Within r2SCAN, the (110) Ir1 N2 Sr2 surface (space group I4/mmm) is found to have a workfunction of 2.6 eV.
the (100) Cr2 O11 P3 surface (space group C2/c) was studied in r2SCAN, where its workfunction equals 6.9 eV.
Within r2SCAN, the (11-1) Hf1 Mo1 O4 surface (space group P2/c) is found to have a workfunction of 4.2 eV.
Within r2SCAN+rVV10, the (110) B4 Cr1 Gd1 surface (space group Pbam) is found to have a workfunction of 3.5 eV.
Within r2SCAN, the (112) Cu1 Ga2 La1 Pd1 surface (space group P4/nmm) is found to have a workfunction of 3.7 eV.
the (312) dinickel boride surface (space group I4/mcm) (NM calculation) was studied in r2SCAN, where its workfunction equals 5.1 eV.
Within r2SCAN, the (331) Sc1 Tc2 W1 surface (space group Fm-3m) is found to have a workfunction of 3.9 eV.
Within r2SCAN, the (0001) Hg1 Pb3 Zr5 surface (space group P6_3/mcm) is found to have a workfunction of 3.5 eV.
the (001) Se1 Te3 surface (space group C2/m) was studied in r2SCAN+rVV10, where its workfunction equals 4.9 eV.
Within r2SCAN, the (110) Dy4 Hg1 Ni1 surface (space group F-43m) (NM calculation) is found to have a workfunction of 3.4 eV.
the (10-11) Cu2 Nb1 surface (space group P6/mmm) was studied in r2SCAN, where its workfunction equals 4.4 eV.
The (010) surface of ZrCr2 (space group Cmcm) was studied in r2SCAN, where its workfunction equals 3.8 eV.
The (11-2) surface of CaPd3P2 (space group C2/m) was studied in r2SCAN, where its workfunction equals 4.1 eV.
the (211) Fe3 Rh1 surface (space group P4/mmm) was studied in r2SCAN, where its workfunction equals 4.2 eV.
the (001) Ba1 Co1 Si2 surface (space group Pmmn) (NM calculation) was studied in r2SCAN, where its workfunction equals 1.5 eV.
Within r2SCAN, the (013) Ca2 Pt1 Si2 surface (space group Immm) is found to have a workfunction of 3.5 eV.
Within r2SCAN, the (010) Bi1 Ti3 surface (space group Cmcm) is found to have a workfunction of 3.9 eV.
The (010) surface of Nd11Cu4In9 (space group Cmmm) was studied in r2SCAN, where its workfunction equals 4.0 eV.
Within r2SCAN, the (40-3) Mo1 Tc2 V8 surface (space group C2/m) is found to have a workfunction of 4.8 eV.
Within r2SCAN, the (001) Cu3 Ti2 surface (space group I4/mmm) is found to have a workfunction of 4.2 eV.
the (100) half-Heusler ZrPdSn surface was studied in r2SCAN, where its workfunction equals 3.8 eV.
the (001) Ca1 Ge2 Ru2 surface (space group I4/mmm) was studied in r2SCAN, where its workfunction equals 2.5 eV.
the (210) Ag9 Al2 K1 surface (space group I4_1/amd) was studied in r2SCAN, where its workfunction equals 3.9 eV.
Within r2SCAN, the (021) Bi1 La1 Sn1 surface (space group Cmcm) is found to have a workfunction of 4.3 eV.
Within r2SCAN, the (114) Al2 Cu1 Mn1 surface (space group I4/mmm) is found to have a workfunction of 4.1 eV.
The (112) surface of Fe2Pt (space group I41/amd) was studied in r2SCAN, where its workfunction equals 4.4 eV.
Within r2SCAN, the (110) surface of NiAu7 (space group Fm-3m) (no spin) is found to have a workfunction of 5.1 eV.
The (112) surface of Ti2Ni (space group I4/mmm) (no spin) was studied in r2SCAN, where its workfunction equals 3.7 eV.
the (105) Cu6 P5 Sr2 surface (space group I4/mmm) was studied in PBEsol, where its workfunction equals 4.2 eV.
Within r2SCAN, the (102) Er1 Ge2 Mn2 surface (space group I4/mmm) is found to have a workfunction of 3.8 eV.
Within r2SCAN, the (11-20) Al2 Fe3 Ge1 surface (space group P-3m1) is found to have a workfunction of 4.5 eV.
Within r2SCAN, the (010) Ge3 Ti2 surface (space group Cmce) is found to have a workfunction of 4.5 eV.